Hf₃Sc (#194), substitutional Y on the Sc site (Y_{Sc}), 1/6 substitution by DFT-PBE -> ΔE_sub 0.51 eV
As₃Cd₄Rb (#12) by DFT-PBE -> theoretical band gap 0.00 eV
Al₄As₃Sb (#215) by DFT-PBE -> bulk elastic modulus 62 GPa
Al5P3As2 (R3m) by DFT-PBEsol -> lattice constant a 3.928 angstrom, c-axis lattice parameter 48.08 angstrom
Se₄SnTa (#10), substitutional Ga on the Sn site (Ga_{Sn}), 1/4 substitution by PET-OMat-S (machine-learned potential) (remark: doubtful: it includes the strain energy of another functional's geometry) -> ΔE_sub 0.04 eV
CuRu (101̄0) surface (#166), 5.3 Å thick layer by DFT-PBEsol -> electron work function 4.79 eV
F₅SiY₃ (#189), neutral F vacancy (V_{F}) (2-fold site), supercell size: 27 atoms, reference: pure elements by DFT-PBEsol -> E_f 5.67 eV
O₆Sr₂TiZr (#225) by DFT (LDA) -> theoretical band gap 2.46 eV